Simulation summary

GeSiO4 in C2221, +1% uniaxial strain along [001]; GGA-PBEsol; lattice constant a: 7.074 Å; lattice constant b: 7.078 Å; lattice constant c: 7.084 Å; density: 3.085 g/cm³; mean distance to the nearest neighbour: 1.649 Å; shortest distance from O to its first shell of neighbours: 1.630 Å
manganese bismuth oxide Mn3Bi2O8 in No. 64; PBE+U; lattice constant a: 6.390 Å; lattice constant b: 11.54 Å; lattice constant c: 9.202 Å
SrPbNd4O8 in Amm2, +1.5% biaxial strain in the (010) plane; GGA-PBE; lattice constant a: 11.62 Å; lattice constant b: 3.499 Å; lattice constant c: 11.82 Å; density: 6.909 g/cm³; mean distance to the nearest neighbour: 2.369 Å; shortest distance from Pb to its first shell of neighbours: 2.382 Å
chromium iron cobalt silicide CrFeCoSi in No. 216; GGA-PBE (remark: doubtful); lattice constant a: 5.657 Å; density: 7.151 g/cm³; mean distance to the nearest neighbour: 2.449 Å; shortest distance from Si to its first shell of neighbours: 2.449 Å; longest distance from Si to its first shell of neighbours: 2.449 Å